Computed values

At the DFT-r2SCAN level, Ir1 Pt1 Rh1 (space group P3m1) shows a plasma frequency of 7.82 eV, an rms band velocity at the Fermi level of 5.06 ×10⁵ m/s, a ρ<sub>0</sub> × λ of 4.52 ×10⁻¹⁶ Ω m², an ω<sub>p</sub>,min of 6.86 eV, a largest intraband plasma frequency of 8.26 eV and an electrical resistivity times electron mean free path (ρ·λ) for transport along the best axis of 4.11 ×10⁻¹⁶ Ω m². According to DFT-r2SCAN, N8 Na4 Np3 Sc1 (space group C2/m) has a plasma frequency of 0.52 eV, an rms band velocity at the Fermi level of 2.37 ×10⁵ m/s, a ρ<sub>0</sub> × λ of 477 ×10⁻¹⁶ Ω m², an ω<sub>p</sub>,min of 0.06 eV, a largest intraband plasma frequency of 0.88 eV and an electrical resistivity times electron mean free path (ρ·λ) for transport along the best axis of 175 ×10⁻¹⁶ Ω m².